1. gas-phase silylation reaction AlCl3 + SiH2Cl2 → Al(SiHCl2)Cl2 + HCl: ωB97X-D3(BJ) entropy of activation at 298 K and 1 bar (singlet pathway, from separated reactants) -152.2 J/(mol K), ΔZPVE from the separated reactants to the singlet TS -6.5 kJ mol⁻¹
2. α-quartz SiO2 [P3221], Al on Si's site next to interstitial H, charge -1, spin 1/2, about C1 symmetry, nucleus: O with 1 Si at 1.57 Å and 1 Al at 1.73 Å, 2.24 Å from the atom with the most spin: HSE06 hybrid DFT (remark: this charge is never the stable one) net p-electron spin within the atom's projector augmented-wave sphere 0.026 electrons
3. bilayer of H-MoSTe (Te-Mo-S from the bottom) on WSe2 sliding from AbA BaB to AbA CbC stacking, sites lettered from the bottom, anions in capitals, strained to a common lattice: DFT-LDA (remark: not checked against measurements) lattice constant a 3.271 Å, change in the electrostatic potential offset (upper vacuum plateau minus lower) 29.8 mV, reversible 2D polarisation P⊥ (half the absolute change in perpendicular dipole moment per unit area) 0.132 pC/m, barrier height ΔE for sliding out of the AbA BaB registry 52.31 meV per unit cell, sliding barrier per unit area Eb/A from AbA BaB stacking 5.643 meV Å⁻², lateral sliding barrier from the AbA CbC-stacked structure 0.36 meV per unit cell
4. Hf0.5Zr0.5O2 with the monoclinic P21/c structure, Sc acceptors on 6.25% of the cation sublattice, O-site vacancies (1.56%) providing charge compensation, clamped to the polar phase's (001) plane at -1% biaxial strain, in its own lowest orientation, one quasi-random Hf15Zr15Sc2O63 cell: r2SCAN+rVV10 effective coordination number of Sc 6.2, mean bond length at Sc sites 2.119 Å, effective coordination number of Hf 6.6, mean bond length at Hf sites 2.115 Å, effective coordination number of Zr 6.6, mean bond length at Zr sites 2.127 Å
5. wurtzite AlN [P63mc], Fe on Al's site, charge +1, 4 unpaired electrons, no free-carrier scattering, 1e20 defects/cm³, 300 K, relaxation-time approximation: HSE06 (partly with r2SCAN force constants) + T-matrix and Boltzmann transport (remark: the same calculation in r2SCAN missed its lab check on dopants that give free carriers; the defect's scattering is probably a little low; leaves out scattering by the defect's spin or reorientation) upper cutoff frequency for 50% of the cumulative phonon thermal conductivity 3.3 THz, phonon MFP at 50% thermal conductivity accumulation 460 nm
6. free-standing HfO2 slab (parent phase: polar orthorhombic Pca21, orientation: (111), cation layers: 2), polar axis c, in-plane lattice relaxed, with areas as cut, bare, faces named by its polarization as cut: HSE06 on r2SCAN+rVV10 geometries (remark: not checked against measurements) ΔE_bulk of the parent phase relative to the m-phase (P21/c) 72.4 meV per cation
7. amorphous InGaZnO4 of low density (5.24 g/cm³), O atom (bonded to 2 In and 2 Zn; 3.17 Å from the defect) at an O vacancy holding one H (charge -1; as H on metal; the missing O was bonded to 2 Ga and 1 Zn; nearest metals Ga at 1.4 Å, Ga at 1.4 Å, Zn at 1.9 Å, Ga at 3.8 Å and In at 3.8 Å): HSE06 on r2SCAN geometries (remark: such values missed their lab check; a learned potential made the glass; metals trap two of the electrons, and in HSE06 such forms are almost never as stable as charge +1) ¹⁷O C_Q 2.50 MHz
8. monoclinic HfO2(010) between TiN(001) electrodes, Hf atom (bonded to 5 O at 1.99 to 2.21 Å and 1 N at 2.17 Å; bonded to the added O; 2.2 Å into the monoclinic HfO2(010) from the electrode's outer plane) at interstitial O (2.1 Å into the monoclinic HfO2(010) from the electrode's outer plane) in a stack: PBEsol ΔSCF on r2SCAN geometries (remark: atoms' shifts narrowly missed their lab check; one small model of the interface; the stack has a lower, rebuilt form; includes a wider rearrangement of the stack; atoms move off their sites; without the defect, a final state screened by an electron from the metal, up to 1 eV under the poorly screened one; a final state screened by an electron from the metal, up to 1 eV under the poorly screened one; the frozen core made Hf's shifts 21% too large in test molecules) EB(Hf 4f, with defect) − EB(Hf 4f, same atom without defect) -0.69 eV, initial-state contribution to the Hf 4f core-level shift relative to the same atom without the defect -0.83 eV, core-hole screening contribution to the Hf 4f shift with respect to the same atom in the absence of the defect 0.14 eV
9. SiCl3OCH(CH3)2* dissociation to SiCl2OCH(CH3)2* and Cl* on C54-phase TiSi2(131) with mixed Si/Ti termination (indexed with a < b < c): harmonic transition-state theory on r2SCAN+rVV10//rev-vdW-DF2 (remark: the same calculation in rev-vdW-DF2 missed its lab check on barriers) log10 of the forward rate constant in s⁻¹ at 200 °C 10.6, log10 of the forward rate constant in s⁻¹ at 300 °C 10.9, log10 of the forward rate constant in s⁻¹ at 400 °C 11.2, common logarithm of the rate constant of the back reaction in s⁻¹ per site, at 300 °C and unit coverages -9.4, log10 of the reactive sticking coefficient at 300 °C 0.0
10. amorphous Al2O3 with 7.2 OH per nm², reaction O-H* + MoO2Cl2 → O-MoO2Cl* + HCl at a full inhibitor layer of tris(dimethylamino)(methyl)silane (bound by SiMe(NMe2)3 + H* → SiC5H15N2* + C2H7N; 1.8 per nm²), less one molecule per cell,, 1.11 nm² cell: r2SCAN+rVV10 (remark: one patch of a glass that a learned potential made; other bonds change too; the slab has a lower form) transition-state Bader charge of the reacting O atom -1.27 e, transition-state Bader charge of the reacting H atom 0.52 e, transition-state Bader charge of the reacting Mo atom 2.58 e, transition-state Bader charge of the reacting Cl atom -0.61 e
11. (0001) surface of LaF3, ligand transfer F* + AlCl(CH3)2 → Cl* + AlF(CH3)2, which hands Cl to a top La atom (originally bonded to 9 F), 1.33 nm² cell: r2SCAN+rVV10 (remark: this method missed its lab check on barriers; a higher saddle may lie on the way; a lower path may exist; the saddle may be that of another motion) Ea from the adsorbed state 0.57 eV, transition-state energy relative to the separated reactants -1.37 eV, Ea,rev (from the adsorbed products) 1.15 eV, overall energy barrier, desorption included (largest energy rise from any state to any later state) 2.14 eV
12. amorphous In-Ga-Zn-O (In:Ga:Zn = 3:1:2), In atom (with a share of the trapped electrons; neighbours O at 2.11, 2.17 and 2.30 Å; nearest metal In at 2.82 Å; 3.38 Å from the defect) at interstitial H (charge -1; as a hydroxyl; nearest metals Zn at 2.2 Å, In at 2.5 Å, In at 2.7 Å, Ga at 3.3 Å and Ga at 3.3 Å): r2SCAN meta-GGA (remark: such values missed their lab check, which had only other elements; a learned potential made the glass; the structure isn't a minimum in HSE06; it may ionize in a larger cell; metals trap two of the electrons, and in HSE06 such forms are almost never as stable as charge +1; includes a lasting rearrangement of the glass) ¹¹⁵In quadrupole coupling C_Q (eQV_zz/h) 331 MHz, quadrupole asymmetry parameter η 0.81
13. free pair of neutral sodium and palladium atoms, lowest electronic state found, relative to the separate atoms: scalar-relativistic MP2 (remark: not checked against measurements) potential energy of interaction with the atoms 1.2 Å apart 34.08 eV, potential energy of interaction with the atoms 1.3 Å apart 21.44 eV, potential energy of interaction with the atoms 1.4 Å apart 13.55 eV, potential energy of interaction with the atoms 1.5 Å apart 8.535 eV, potential energy of interaction with the atoms 1.6 Å apart 5.333 eV, potential energy of interaction with the atoms 1.8 Å apart 1.873 eV
14. formation of SnCl⁺ by gas-phase elimination of atomic H from the rearranged molecular ion SnHCl⁺: ωB97M-V//ωB97X-D3(BJ) (remark: not checked against measurements) E_diss at 0 K 1.18 eV
15. a-GaZnO (Ga:Zn = 1:1), Ga atom (bonded to 4 O at 1.81 to 1.91 Å), defect-free, quenched sample 2: r2SCAN with semicore states (remark: such values missed their lab check; a learned potential made the glass) ⁷¹Ga quadrupolar coupling constant C_Q 17.6 MHz
16. hydroxylated monoclinic ZrO2(-111), with 4.5 bridging OH per nm², Cl atom (bonded to Mo) of intact adsorbed MoO2Cl2, coverage 0.75 per nm²: PBEsol ΔSCF on r2SCAN+rVV10 geometries (remark: not checked against measurements; a bond of the surface opens) Cl 2p3/2 core-level shift with respect to Mo-bound Cl in gaseous MoO2Cl2 -2.79 eV